Computed values

beta-gallia in C2/m, complex formed by Ga-site Ti and O-site F, charge +1, spin 1/2, on the O site with 3 Ga at a mean 1.91 Å and the Ga site with 6 O at a mean 2.00 Å, about C1 symmetry, nucleus: Ga with 6 O at 1.93 to 2.09 Å, 3.03 Å from the atom with the most spin by HSE (remark: the isotropic part lacks core polarization) => gallium-69 contact hyperfine constant 131 MHz, anisotropic part (A∥ − a_iso)/2 of the ⁶⁹Ga hyperfine interaction 1.57 MHz
α-gallium(III) nitride, Ga-site Sr, charge 0, spin 1/2, about Cs symmetry, nucleus: Ga with 4 N at 1.93 to 1.95 Å, 4.61 Å from the atom with the most spin, mean of 2 alike by r2SCAN on HSE06 geometries (remark: rough, as it's sensitive to the k-mesh; the isotropic part lacks core polarization; in a test radical the isotropic part was over 25% off the all-electron value) => gallium-69 contact hyperfine constant -5.83 MHz, anisotropic part (A∥ − a_iso)/2 of the ⁶⁹Ga hyperfine interaction 3.41 MHz
zinc-blende GaAs in F-43m, As on Ga's site next to O on As's site, charge 0, spin 1/2, about C3v symmetry, nucleus: Ga with 1 O at 1.98 Å and 3 As at 2.45 to 2.51 Å, 3.82 Å from the atom with the most spin, mean of 3 alike by r2SCAN on HSE06 geometries (remark: this charge is never the stable one; the cell is far too small for this state; the isotropic part lacks core polarization; in a test radical the isotropic part was over 25% off the all-electron value) => gallium-69 contact hyperfine constant 421 MHz, anisotropic part (A∥ − a_iso)/2 of the ⁶⁹Ga hyperfine interaction 5.76 MHz